First-principles data

| crystal | space group | system | functional | result | experiment |
|---|---|---|---|---|---|
| CeTe$_2$I$_2$ | No. 12 | - | r²SCAN+rVV10 | volume 40.2 Å³/atom | - |
| chalcopyrite zinc silicon diphosphide | - | - | DFT (r2SCAN) | ρ 3.41 g/cc; energy relative to competing phases -156 meV/atom; cohesive energy per atom 3.63 eV per atom | density 3.35 g/cm³ (chalcopyrite, pycnometric) |
| Zr$_4$SiC$_2$ | No. 194 | (0001) facet, slab: large | RPBE | RPBE ΔE$_{ads}$(*H) -1.25 eV; RPBE ΔE$_{ads}$(*N) -2.48 eV; ΔE_H* − ΔE_N* (RPBE) 1.233 eV | - |
| dirubidium peroxide (Rb$_2$O$_2$) | No. 71 | - | the study of doping limits (r²SCAN, against HSE06's band edges) | E$_{CBM}$ − E$_{pin}$ for n-type doping 1.03 eV; p-type doping limit relative to the valence band maximum -0.56 eV | - |